Simulation summary

monoclinic AcSn2Br7 in P21/m / r2SCAN+rVV10 / density ρ: 5.14 g/cc / cohesive energy Ec: 3.54 eV/atom
RbYHgS3 in Cmcm / r2SCAN+rVV10 / density ρ: 4.91 g/cc / cohesive energy Ec: 4.03 eV/atom
NbCoGe in F-43m / DFT (r2SCAN) / density ρ: 8.18 g/cc / E_compound − E_competing phases: -185 meV atom⁻¹ / cohesive energy Ec: 5.52 eV/atom
ThCr2Si2-type SrPd2Sb2 / r2SCAN+rVV10 / heat of formation: -0.8 eV/atom
hexagonal Zr5NiSb3 in P63/mcm / DFT (r2SCAN) / negative of the reaction energy for H2 uptake: 1.01 eV per molecule / first-step H2 uptake by mass: 0.53 %
rhombohedral Li2CoSi3 in R-3m / DFT (r2SCAN) / density ρ: 3.31 g/cc / E_compound − E_competing phases: 141 meV atom⁻¹ / cohesive energy Ec: 3.84 eV/atom / D(EF): 0.34 per eV per atom
Hf2TiO6 in P21/c, no spin / hybrid DFT (HSE06) / computed smallest direct gap: 4.26 eV / density ρ: 8.27 g/cc
PdSiBr8 in P-1 / r2SCAN+rVV10 / magnetization M: 0.0 μB per atom